Computed values

[HSE06] •Ga≡As3 defect near the HfO₂/GaAs(110) interface, 1.0 Å into the GaAs from interface 2, the lower (110) face of GaAs against HfO2, total charge 0, reaction: Ga• + H2 → Ga-H + H (remark: one path at one site in one model; the released atom ends up bonded, not free; not checked against measurements): activation energy of the forward reaction = 0.60 eV, reverse energy barrier = 0.66 eV, E_FS − E_IS = -0.07 eV
[HSE06 on r2SCAN geometries] amorphous 3:1:2 indium-gallium-zinc oxide, O atom (bonded to 1 Ga and 2 Zn; 3.04 Å from the defect) at an O vacancy (charge +2; the missing O was bonded to 3 In and 1 Ga; nearest metals Ga at 2.2 Å, In at 2.3 Å, In at 2.4 Å, In at 2.5 Å and Zn at 3.2 Å) (remark: such values missed their lab check; a learned potential made the glass): C_Q(¹⁷O) = 5.20 MHz
[rev-vdW-DF2] MoCp2Cl2 adsorbed on Mo(110) (remark: this method missed its lab check on binding energies; some starts fell apart, so it may be short-lived): Gibbs free energy change on adsorption (harmonic) at 200 °C and 10 Pa = -2.09 eV, Gibbs free energy change on adsorption (harmonic) at 300 °C and 10 Pa = -1.80 eV, Gibbs free energy change on adsorption (harmonic) at 400 °C and 10 Pa = -1.52 eV
[transition-state theory on rev-vdW-DF2//r2SCAN+rVV10] methylated amorphous SiO2 (a model of SiOCH), with 2.8 Si-CH3 and 1.4 OH per nm², tricarbonyl(2,3-dimethylbutadiene)ruthenium adsorbed, 1.45 nm² cell, gas at 10 Pa (remark: not checked against measurements; one patch of a glass that a learned potential made; the slab may have a lower form): log10 θ_eq of the intact molecule at 250 °C, neglecting reactions = -9.9
[harmonic transition-state theory on r2SCAN+rVV10//rev-vdW-DF2] reaction HF* + O* → OH* + F* on Al-terminated θ-CuAl2(001) (remark: the same calculation in rev-vdW-DF2 missed its lab check on barriers; a lower minimum lies just before the saddle): lg(k_f/s⁻¹) at 200 °C, site-normalised, unit coverages = 5.1, lg(k_f/s⁻¹) at 300 °C, site-normalised, unit coverages = 6.3, lg(k_f/s⁻¹) at 400 °C, site-normalised, unit coverages = 7.1
[GGA-PBEsol] Sr/Sn co-doped zinc-blende AlN (16.7% Sr and 16.7% Sn, as fractions of cation sites), stress-free, one quasi-random Al32Sr8Sn8N48 cell (remark: not checked against measurements): unit-cell parameter a = 4.648 Å
[r²SCAN] InGaZnO₄ with an amorphous structure, Ga atom (bonded to 5 O; 3.82 Å from the defect) at an O vacancy (charge +2; the missing O was bonded to 2 In and 1 Zn; nearest metals Zn at 2.1 Å, In at 2.2 Å, In at 2.4 Å, Ga at 3.1 Å and Ga at 3.4 Å) (remark: not checked against measurements; a learned potential made the glass; without the cell's charged background, about 0.2 eV higher per unit of positive charge; with the core hole its sign may differ): initial-state chemical shift of the Ga 1s binding energy from its mean in the defect-free film = 0.19 eV, initial-state ΔBE(Ga 1s) vs. the same atom without the defect = 0.09 eV
[self-consistent HSE06 on r2SCAN+rVV10 geometries] (001)-oriented polar orthorhombic ZrO₂ (space group Pca2_1) between short-circuited (111)-oriented aluminum electrodes, 8 cation planes thick, fcc Al strained to fit the film, abrupt single-domain model, polarization counted from cubic fluorite (remark: not checked against measurements; the electrode is strained by up to 6.5%; a hybrid is unreliable in the metal): internal electric field along the film normal (positive along the polarization) = 0.6 MV/cm
[HSE06] gallium monoarsenide, gallium-site titanium, net spin 0 μB at charge +1 and 1 μB at charge 0: ΔQ (+1/0) = 1.48 amu^½ Å, max. atomic displacement, +1/0 = 0.05 Å
[r2SCAN+rVV10//rev-vdW-DF2] surface reaction Pt(CH₃)₂(CO)₂(ads) + H(ads) → Pt(CH₃)(CO)₂(ads) + CH₄(ads) on Si-terminated PtSi(011) (lattice parameters b < a < c) (remark: the same calculation in rev-vdW-DF2 missed its lab check): activation barrier with respect to the separately adsorbed reactants = 1.23 eV
[r²SCAN] a-InZnO (In:Zn = 1:3), O atom (bonded to 3 In and 1 Zn; 2.53 Å from the defect) at an O vacancy (charge +2; the missing O was bonded to 2 In and 1 Zn; nearest metals In at 2.3 Å, Zn at 2.3 Å, In at 2.7 Å, Zn at 2.8 Å and Zn at 2.9 Å) (remark: such values missed their lab check; a learned potential made the glass): C_Q(¹⁷O) = 1.89 MHz, electric field gradient asymmetry parameter = 0.84
[ωB97X-D3(BJ)] gaseous ClO2F, name: fluorodioxochlorine: zero-point energy correction = 0.286 eV